Task: estimate the CAM-B3LYP result for Re on the Pd site in L12 SnPd3 (space group Pm-3m) (substitution level 1/24) (remark: doubtful: the run may have ended in a false, metastable or unconverged electronic or spin state).
Answer: net spin magnetic moment per cell 0.250 Bohr magnetons and highest spin moment of any atom 0.086 Bohr magnetons

Task: estimate the r2SCAN+rVV10 result for S on the I site (next to 3 Cs, 1 In and 2 Rb) in InRbCs2I4 (space group P2/m) (substitution level 1/16).
Answer: net spin magnetic moment per cell 1 Bohr magnetons and highest spin moment of any atom 0.199 Bohr magnetons

Q: What does mBJ give for a neutral Te-on-Sn antisite in SnGeSeTe (space group R3m) (28-atom cell) (remark: doubtful)?
A: The net spin magnetic moment per cell is 2 Bohr magnetons and the highest spin moment of any atom is 0.602 Bohr magnetons.

Q: What does DFT-PBEsol give for Bi on the Te site (site 4 of 4) in ordered Cd0.375Zn0.625S0.5Te0.5 (space group P3m1) (substitution level 1/12) (remark: doubtful: the moment doesn't fit the electron count, so bands are partly filled on this k-mesh)?
A: The net spin magnetic moment per cell is 0.762 Bohr magnetons and the highest spin moment of any atom is 0.154 Bohr magnetons.

Q: What does DFT-PBEsol give for Nb on the Hg site in stannite-type HgCu2GeS4 (substitution level 1/5) (remark: doubtful: the moment doesn't fit the electron count, so bands are partly filled on this k-mesh)?
A: The net spin magnetic moment per cell is 0.635 Bohr magnetons and the highest spin moment of any atom is 0.264 Bohr magnetons.

Task: estimate the DFT-HSE06 result for Mn substituting for Nb in Nb3Te (space group Pm-3n) (1 in 24).
Answer: net spin magnetic moment per cell 3.331 Bohr magnetons and highest spin moment of any atom 3.980 Bohr magnetons

Q: What does DFT-r2SCAN give for Ir on the Ga site in hexagonal GaInO3 (space group P63/mmc) (substitution level 1/6) (remark: doubtful)?
A: The net spin magnetic moment per cell is 2 Bohr magnetons.

Task: estimate the r2SCAN+rVV10 result for Sn substituting for Ga (next to 1 In and 3 Se) in InGaSe2 (space group P-6m2) (1 in 12) (remark: doubtful).
Answer: net spin magnetic moment per cell 0.333 Bohr magnetons and highest spin moment of any atom 0.054 Bohr magnetons

Q: What does TASK give for Te substituting for I in Rb2N3I (space group P4/mbm) (1 in 8)?
A: The net spin magnetic moment per cell is 0.989 Bohr magnetons.

Q: What does DFT-r2SCAN give for Co on the Si site in magnesium orthosilicate (space group Cmc21) (substitution level 1/10) (remark: doubtful: the cell isn't fully relaxed)?
A: The net spin magnetic moment per cell is 1 Bohr magnetons and the highest spin moment of any atom is 0.849 Bohr magnetons.

Q: What does DFT (LDA) give for Ge on the P site (site 1 of 3) in AlB4P3As2 (space group R3m) (substitution level 1/12) (remark: doubtful)?
A: The net spin magnetic moment per cell is 0.000 Bohr magnetons and the highest spin moment of any atom is 0.000 Bohr magnetons.

Q: What does r2SCAN+D3(BJ) give for a neutral F interstitial in MgCu2O4 (space group I41/amd) (28-atom cell)?
A: The net spin magnetic moment per cell is 1 Bohr magnetons and the highest spin moment of any atom is 0.509 Bohr magnetons.